compound	case	functional	remark	net Bader charge of the chlorine atom in the ground state [e]	Bader charge of Cl with the core hole (hole charge included) [e]	ΔN_Bader of the adsorbate (core-hole state minus ground state, overestimates charge transfer)
bare (0001) surface of α-Al2O3	Cl atom (bonded to Al of the surface) of the adsorbed product of the step BCl3 → BCl2* + Cl*, coverage 0.73 per nm²	r2SCAN on r2SCAN+rVV10 geometries	the product may have lower forms	-0.84	0.02	0.14